At the derived from G0W0 from HSE06 level, Rb2Ge2O3 (space group I2_13) shows a widening of HSE06's gap by G0W0 of 1.24 eV. At the derived from G0W0 from HSE06 level, K2PdC2 (space group P-3m1) (start: HSE06) shows a widening of HSE06's gap by G0W0 of 0.60 eV. According to derived from G0W0 from HSE06, K3ZnPH2 (space group R3m) (start: HSE06) has a widening of HSE06's gap by G0W0 of 0.75 eV. At the derived from G0W0 from HSE06 level, Tl2TeBr2Cl4 (space group I4/m) shows a widening of HSE06's gap by G0W0 of 0.87 eV. According to derived from G0W0 from HSE06, SrOsO4(OH)2 (space group P1) (start: HSE06) has a widening of HSE06's gap by G0W0 of 1.42 eV. According to derived from G0W0 from HSE06, Li6NI3 (space group I4/m) has a widening of HSE06's gap by G0W0 of 0.94 eV. According to derived from G0W0 from HSE06, Rb3SbS2F4 (space group P3m1) (start: HSE06) has a widening of HSE06's gap by G0W0 of 1.97 eV. According to derived from G0W0 from HSE06, CsKSn2O3 (space group R32) (start: HSE06) has a widening of HSE06's gap by G0W0 of 0.98 eV.